* Zr3GeAs2 (Immm, orthorhombic): r2SCAN meta-GGA number of electrons in occupied 4d states per Zr atom 3.0, EF-referenced center of mass of the occupied Zr 4d partial DOS -3.17 eV, number of electrons in occupied 4s states per Ge atom 1.4, EF-referenced center of mass of the occupied Ge 4s partial DOS -9.23 eV, number of electrons in occupied 4p states per Ge atom 3.1, EF-referenced center of mass of the occupied Ge 4p partial DOS -2.92 eV